Computed values

With WC, we obtain for antifluorite dimagnesium germanide a lowest optical-branch frequency at the BZ center (negative for an imaginary mode) of 212.8 cm^-1.

Calculations on In4AlAs4Sb [R3m] with r2SCAN meta-GGA yield a lowest optical-branch frequency at the BZ center (negative for an imaginary mode) of 29.21 cm^-1.

Calculations on Cu3NiAl8 [Pm-3m] with PET-OMat-S (machine-learned potential) yield a lowest optical-branch frequency at the BZ center (negative for an imaginary mode) of 146.8 cm^-1.

Calculations on hafnium germanate [Cmmm] ((001) in-plane biaxial strain of +3%) with DFT (PBEsol) yield a lowest optical-branch frequency at the BZ center (negative for an imaginary mode) of 143.1 cm^-1.

With DFT (PBEsol), we obtain for LiInGe2O6 [R3] a lowest optical-branch frequency at the BZ center (negative for an imaginary mode) of 157.7 cm^-1.

With PET-OMat-S (machine-learned potential), we obtain for Ba2RuH6 [Fm-3m] a lowest optical-branch frequency at the BZ center (negative for an imaginary mode) of 97.08 cm^-1.

With vdW-DF-cx, we obtain for CoI3 [R-3] (under 4.5 GPa) a lowest optical-branch frequency at the BZ center (negative for an imaginary mode) of 75.01 cm^-1.

Calculations on In2Ga2S5Se [C2] (-4.5% uniaxial strain along [100]) with r2SCAN meta-GGA yield a lowest optical-branch frequency at the BZ center (negative for an imaginary mode) of 52.99 cm^-1.

Calculations on PbZnS2 [R-3m] with PET-OMat-S (machine-learned potential) yield a lowest optical-branch frequency at the BZ center (negative for an imaginary mode) of -69.78 cm^-1.

Calculations on Ti2Ta2Ru [I4/mmm] with r2SCAN meta-GGA yield a lowest optical-branch frequency at the BZ center (negative for an imaginary mode) of 90.49 cm^-1.

With r2SCAN meta-GGA, we obtain for K3TaSeTe3 [R3m] (+2.4% uniaxial strain parallel to [1-100]) a lowest optical-branch frequency at the BZ center (negative for an imaginary mode) of 44.86 cm^-1.

With MACE-MPA-0 (machine-learned potential), we obtain for TiZrTa2Si2 [I4mm] a lowest optical-branch frequency at the BZ center (negative for an imaginary mode) of 119.3 cm^-1.